Simulation summary

Compound & Symmetry & System & Method & Electron affinity [eV] \\
\hline
Bi2 Mg3 & R$\bar{3}$c & (0001) surface plane, 14.3 Å slab & DFT (PBEsol) & 4.66 \\
Pb3 S2 Se4 Sn3 & P$\bar{3}$m1 & (10$\bar{1}$0) surface plane, 3.6 Å slab & vdW-DF3-opt1 & 4.06 \\
F4 Fr2 Mg1 & I4/mmm & (1 0 0) surface plane, 10.5 Å slab & HSE06 hybrid DFT & 1.30 \\
Ag2 F5 Zn1 & Cmcm & (1 1 0) surface plane, 8.0 Å slab & r2SCAN meta-GGA & 6.84 \\